Within LDA on rescaled PBEsol geometries, the open step along [11-2] on the (111) surface of Pt (space group Fm-3m, No. 225) (non-reconstructed (243) vicinal slab, 1 ML step height, 8.3 Å terrace width) (remark: such dipoles came out smaller than the few measured ones) is found to have a step dipole moment per period (positive if it lowers the work function) of 0.191 D.